First-principles data

| Formula | Symmetry | Case | Theory | Remark | Result |
|---|---|---|---|---|---|
| aqueous Si-N scission of Si(NH2)3-NH2 (SiN cluster model) by 2 HF | - | 3 additional explicit water molecules, 1 M preassociated etchant, associative pathway | ωB97M-V/SMD//B3LYP-D4 | this method missed its lab check | ΔEel(separated reactants → product complex) -205.9 kJ/mol |
| H2SO4-assisted hydrolysis of the Si–O bond in the SiO2 cluster model Si(OH)2F-OSi(OH)3 in aqueous solution | - | 3 additional explicit water molecules, 1 M preassociated etchant, associative pathway | r2SCAN-D4/SMD//B3LYP-D4 | this method missed its lab check; the change with temperature is unreliable | log₁₀(k_TST/s⁻¹) per bond (80 °C, [preassociated etchant] = 1 M) 3.3; log₁₀(k_TST/s⁻¹) per bond (160 °C, [preassociated etchant] = 1 M) 3.0 |
| nickel monoaluminide (NiAl) | Pm-3m | pure shear stress on the (110) plane in the [001] direction | r2SCAN meta-GGA | - | shear stress based on instantaneous area at a shear strain γ of 1.4% 1.85 GPa; shear stress based on instantaneous area at a shear strain γ of 3.5% 4.62 GPa; shear stress based on instantaneous area at a shear strain γ of 7% 8.99 GPa; shear stress based on instantaneous area at a shear strain γ of 10.5% 12.7 GPa; shear stress based on instantaneous area at a shear strain γ of 14% 15.6 GPa; shear stress based on instantaneous area at a shear strain γ of 17.5% 17.5 GPa |
| amorphous-phase InGaZnO4 | - | In atom (bonded to 5 O at 2.03 to 2.22 Å), melt-quench model no. 1, without defects | LAK on r2SCAN geometries | such values missed their lab check, which had only other elements; a learned potential made the glass | ¹¹⁵In C_Q 183 MHz |
| OH(ads) on bare monoclinic-phase ZrO2(-111) | - | 0.75 intact molecules per nm² | r2SCAN+rVV10 | - | E_def(surface) 2.47 eV; adsorbate distortion energy 0.00 eV; interaction energy of the deformed adsorbate and surface -4.37 eV; non-local dispersion part of the adsorption energy -0.15 eV; zero-point energy change upon adsorption (ΔZPE) 0.15 eV; highest harmonic vibrational frequency of the adsorbate 3774 cm⁻¹ |
| BaAg2 | P6/mmm | r2SCAN structure | LAK + Boltzmann transport with a constant mean free path | not checked against measurements | orbital MR (B ⊥ I, Bλ = 100 T nm, three-axis average) 1.2 %; orbital MR (B ⊥ I, Bλ = 1000 T nm, three-axis average) 46 %; longitudinal orbital magnetoresistance Δρ/ρ at Bℓ = 100 T nm, averaged over three axes 0.79 %; longitudinal orbital magnetoresistance Δρ/ρ at Bℓ = 1000 T nm, averaged over three axes 14 % |
| amorphous HfO2 with 6.7 F per nm² | - | ligand transfer F* + Si(CH3)4 → CH3* + SiF(CH3)3, which hands CH3 to a top Hf atom (originally bonded to 5 F and 1 O), 1.19 nm² cell | r2SCAN+rVV10 | one patch of a glass that a learned potential made; the surface is metastable, as it has a lower form | length of the C–Hf bond formed in the reaction, in the product geometry 2.19 angstrom |
| tetragonal Hf0.5Zr0.5O2 (P42/nmc) | - | in-plane lattice fixed to the polar phase's (101) plane at -1% biaxial strain, most stable orientation of this phase, one Hf16Zr16O64 special quasirandom structure | DFT-LDA | not checked against measurements | shortest edge length of the pseudo-cubic unit cell 4.947 angstrom; length of the middle pseudocubic axis 5.033 angstrom; longest pseudocubic lattice parameter 5.117 angstrom |